First-principles data

With rev-vdW-DF2, we obtain for the band of the rock of CH2 bonded to C and N (mixed with the rock of CH3 bonded to C; 4 modes per cell) at the reacting site after the step Hf(NEtMe)4 → Hf(NEtMe)3* + NEtMe* on adsorbate-free Si(100) with tilted dimers in a p(2×2) arrangement (cell area 1.2 nm²) (remark: the product may have lower forms) an ω_harm (intensity-weighted mean) of 776 cm^-1. Calculations on a C substitutional on Si next to a Mg substitutional on Si (C_{Si}–Mg_{Si}) in α-quartz O₂Si (charge -2, C1 symmetry, local vibrational mode: the 3rd highest of 4, in a phonon gap) with r2SCAN meta-GGA (remark: its lab check passed, but had no case like this) yield a harmonic frequency of 941 cm^-1 and a harmonic wavenumber ν̃ with the defect's carbon-12 atom replaced by carbon-13 of 936 cm^-1.